Formula	Symmetry	System	Functional	Remark	Result
SrGaSn	P63/mmc	-	PBEsol + spin-orbit coupling	-	highest phonon energy ħω_max 24 meV
gray As	R-3m	holes	HSE06 + spin-orbit coupling	-	Seebeck coefficient S at T = 300 K and doping concentration 1e+18 cm⁻³ 9 μV/K; Seebeck coefficient S at T = 300 K and doping concentration 1e+19 cm⁻³ 9 μV/K; Seebeck coefficient S at T = 300 K and doping concentration 1e+20 cm⁻³ 8 μV/K; Seebeck coefficient S at T = 300 K and doping concentration 1e+21 cm⁻³ 9 μV/K
NbP (niobium monophosphide)	I41md	P 2p3/2 core electrons	HSE06	The crystal has few states at the Fermi level, so the lifted electron may raise that level in the supercell, and the energy with it. In r2SCAN such crystals' lines lay up to 0.8 eV above those with the electron taken out	core-electron binding energy (CEBE) measured from the Fermi level 128.54 eV
Ba2Ag(BO3)2	C2/m	-	r2SCAN	-	volume 14.3 Å³/atom
La-Pt-Zn compound La3Pt4Zn4	Immm	-	r2SCAN	-	elastic compliance S11 at 0 K 15.0 1/TPa; elastic compliance S22 at 0 K 19.5 1/TPa; elastic compliance S33 at 0 K 9.12 1/TPa; elastic compliance S12 at 0 K -11.1 1/TPa; elastic compliance S13 at 0 K -1.86 1/TPa; elastic compliance S23 at 0 K -3.85 1/TPa
Ca2GeS3	Immm	positive charge carriers (holes)	r²SCAN + spin-orbit coupling	-	Seebeck coefficient S at T = 300 K and doping concentration 1e+18 cm⁻³ 626 μV/K; Seebeck coefficient S at T = 300 K and doping concentration 1e+19 cm⁻³ 428 μV/K; Seebeck coefficient S at T = 300 K and doping concentration 1e+20 cm⁻³ 234 μV/K; Seebeck coefficient S at T = 300 K and doping concentration 1e+21 cm⁻³ 69 μV/K
RbK2TbV2O8	P-3m1	-	r2SCAN	-	frequency of the strongest IR mode 759 cm^-1; integrated IR intensity (strongest peak) 6467 km/mol; summed IR intensity ΣI_IR 11051 km/mol; frequency of the highest polar LO mode 996 cm^-1
ZrCuSiAs-type LaMnAsO	-	-	r2SCAN	-	root-mean-square displacement of La along one axis at 0 K 0.033 Å; root-mean-square displacement of Mn along one axis at 0 K 0.046 Å; root-mean-square displacement of As along one axis at 0 K 0.042 Å; root-mean-square displacement of O along one axis at 0 K 0.057 Å